Simulation summary

1. Mg3SeS2 in Cmcm: r²SCAN mean distance from S to its 6 nearest neighbours 2.630 Å
2. In6As2Se3S in C2: PBEsol mean distance from S to its 6 nearest neighbours 2.821 Å, mean distance from Se to its 6 nearest neighbours 2.887 Å
3. Li2YScS4 in P2/m: r²SCAN mean distance from S to its 6 nearest neighbours 2.678 Å
4. Ba2SrPbS4 in P2/m: r²SCAN mean distance from S to its 6 nearest neighbours 3.110 Å
5. Mg2Ge4S3Se3 in Cm: PBEsol mean distance from S to its 6 nearest neighbours 2.698 Å
6. Mg4GeSe3S2 in Cm: PBEsol mean distance from S to its 6 nearest neighbours 2.656 Å, mean distance from Se to its 6 nearest neighbours 2.719 Å
7. BaSr2Pb3SeS5 in Cm: HSE06 mean distance from S to its 6 nearest neighbours 3.049 Å, mean distance from Se to its 6 nearest neighbours 3.111 Å
8. MgCdSnSe2S in Cm: HSE06 mean distance from S to its 6 nearest neighbours 2.784 Å, mean distance from Se to its 6 nearest neighbours 2.864 Å
9. Li2ThGeS4 in P2/m: HSE06 mean distance from S to its 6 nearest neighbours 2.752 Å
10. Pb3SnS4 in C2/m: r²SCAN mean distance from S to its 6 nearest neighbours 2.968 Å
11. La3NOSeS in Cm: r²SCAN mean distance from S to its 6 nearest neighbours 3.128 Å, mean distance from Se to its 6 nearest neighbours 3.169 Å
12. K2ThSnS4 in P2/m: r²SCAN mean distance from S to its 6 nearest neighbours 3.055 Å